First-principles data

formula	space group	functional	result
TcFr2Br6	Fm-3m	r2SCAN+rVV10	nearest neighbours (Tc–Br) 2.53 Å; nearest neighbours (Fr–Br) 3.81 Å
NaMnCO7P	P21	HSE	calculated band gap 3.5 eV
GaAg2Y	P63/mmc	r²SCAN	absorption of a small sphere in water (400 to 700 nm) 18 μm²/μm³; absorption of a small sphere in water (700 to 1350 nm) 10 μm²/μm³
Al3ScC3	P63/mmc	r²SCAN	hole mass (in the ab plane) 1.1 m_e; hole mass (along c) 0.16 m_e
BiGa3Pt4La2	P-4m2	r²SCAN	states at Fermi level with spin-orbit coupling 0.49 per eV per atom
UCe2Cs3S6	C2/m	r2SCAN+rVV10	site moments (Ce) 1.03 μB; site moments (U) 2.59 μB
ZrBiSr2O6	P21/c	r²SCAN	electrons per atom (filled shells, O 2p) 5.1; band centre from the Fermi level (filled shells, O 2p) -3.24 eV
Ba4PSe2Cl	P2/m	r2SCAN+rVV10	mean Bader charge (Ba) 1.41 e; mean Bader charge (P) -1.90 e; mean Bader charge (Se) -1.44 e; mean Bader charge (Cl) -0.86 e
perovskite NiDyO3	Pnma	r2SCAN+U	volume 11 Å³ per atom
Ga2CuSe4	P-42m	r²SCAN	formation energy -0.5 eV per atom
Rh4Sc3Sb	R-3m	r²SCAN	resistivity times mean free path along worst axis 20.2 ×10⁻¹⁶ Ω m²
CsMgCl3·6H2O	C2/c	r²SCAN	shear modulus 8.6 GPa; Young's modulus 22.3 GPa; Poisson ratio 0.30; density 2.00 g/cm³; hydrostatic bulk modulus 18.2 GPa; universal anisotropy index 0.20